Computed values

Within harmonic transition-state theory on r2SCAN+rVV10//rev-vdW-DF2, the reaction HCHO* → HCO* + H* on Ru(0001) precovered with 2.5 acac per nm² (1.59 nm² cell, acac: acetylacetonate) (remark: the same calculation in rev-vdW-DF2 missed its lab check on clean surfaces' barriers; an adsorbed state may be short-lived) is found to have a lg(k$_{rev}$/s⁻¹) at 300 °C, site-normalised, unit coverages of 4.8. the reaction Mo(PF3)6* → Mo(PF3)5* + PF3* on Mo(110) precovered with 6.8 O per nm² (1.75 nm² cell) was studied in harmonic transition-state theory on RPBE//rev-vdW-DF2 (remark: a bond is so stretched that an adsorbate may be little more than its pieces), where its lg(k$_{rev}$/s⁻¹) at 300 °C, site-normalised, unit coverages equals 13.1. N$_{2}$H$_{4}$* + F* → NH$_{2}$NH* + HF* on Rh(111) (9.9 F/nm² precoverage) (in-plane cell area 1.01 nm²) was studied in harmonic transition-state theory on optB88-vdW//rev-vdW-DF2 (remark: the same calculation in rev-vdW-DF2 missed its lab check on clean surfaces' barriers; an adsorbed state may be short-lived), where its lg(k$_{rev}$/s⁻¹) at 300 °C, site-normalised, unit coverages equals 7.0.